[PET-OMat-S+D3(BJ) (machine-learned potential)] MgMoN2 (P63/mmc), -0.8% uniaxial strain along [11-20]: strain energy = 1.086 meV/atom, uniaxial tensile stress (negative in compression) = -4.431 GPa
[GGA-PBEsol] 2H delafossite CuYO2, -0.5% biaxial strain parallel to (0001): strain energy = 0.463 meV/atom, mean in-plane normal stress in the tension-positive convention = -0.992 GPa
[r²SCAN] HP3-SiS2, -1.6% biaxial strain parallel to (001): strain energy = 1.019 meV/atom, mean in-plane normal stress in the tension-positive convention = -0.409 GPa
[PET-OMat-S (machine-learned potential)] CaReF6 (R-3), +1% biaxial strain in the (11-20) plane: strain energy = 0.129 meV/atom, mean in-plane normal stress in the tension-positive convention = 0.000 GPa
[MEAM (force field)] Mn (R-3m), -1% biaxial strain parallel to (0001): strain energy = 1.818 meV/atom, mean in-plane normal stress in the tension-positive convention = -2.450 GPa
[GFN1-xTB (tight binding)] ordered PbS0.25Se0.5Te0.25 (P2/m), -0.8% biaxial strain parallel to (001): strain energy = 0.857 meV/atom, mean in-plane normal stress in the tension-positive convention = -0.670 GPa
[GGA-PBEsol] palladium selenide PdSe2 (Pbca), +1% uniaxial deformation along [100]: strain energy = 0.034 meV/atom, uniaxial tensile stress (negative in compression) = 0.275 GPa
[r²SCAN] CsRbK4Te2H2 (I4/mmm), -3% uniaxial strain along [110]: strain energy = 2.812 meV/atom, uniaxial tensile stress (negative in compression) = -0.911 GPa
[r2SCAN+D3(BJ)] gamma-GaSe (R3m), +2.4% [1-100] uniaxial strain, lateral dimensions fixed: strain energy = 4.298 meV/atom, uniaxial tensile stress (negative in compression) = 2.416 GPa
[r2SCAN+D3(BJ)] S (P3_221), +1.5% [0001] uniaxial strain, lateral dimensions fixed: strain energy = 2.343 meV/atom, uniaxial tensile stress (negative in compression) = 2.095 GPa
[BEEF-vdW] ordered PbHg2Se1.5S1.5 (P1), +2% biaxial strain parallel to (001) (remark: doubtful: it relaxed to a cell whose proportions differ from the given one's by over 8%): strain energy = 0.649 meV/atom, mean in-plane normal stress in the tension-positive convention = 0.143 GPa
[PET-OMAD-S (machine-learned potential)] barium copper arsenide BaCu4As2 (Cmmm), +2.4% biaxial (100) strain at constant perpendicular cell length: strain energy = 9.457 meV/atom, mean in-plane normal stress in the tension-positive convention = 3.312 GPa
[LDA] zirconium selenide ZrSe2 (R-3m), -1.5% biaxial strain parallel to (0001): strain energy = 4.364 meV/atom, mean in-plane normal stress in the tension-positive convention = -1.933 GPa
[r2SCAN+rVV10] chalcopyrite SnCdAs2, -1.5% biaxial (100) strain at constant perpendicular cell length: strain energy = 5.071 meV/atom, mean in-plane normal stress in the tension-positive convention = -2.006 GPa
[GGA-PBEsol] chalcostibite CuSbS2, +1.2% uniaxial deformation along [100]: strain energy = 0.867 meV/atom, uniaxial tensile stress (negative in compression) = 1.155 GPa
[GGA-PBEsol] ZnLaPO (R-3m), -3% uniaxial deformation along [11-20]: strain energy = 7.764 meV/atom, uniaxial tensile stress (negative in compression) = -4.622 GPa